Simulation summary

Calculations on tetragonal cobalt disilicide (CoSi₂) (#140) with SG4 yield a calculated band-gap energy of 0.0 eV.

With evGW0@r2SCAN, we obtain for rhombohedral ScAgTe₂ (#160) a calculated band-gap energy of 1.4 eV.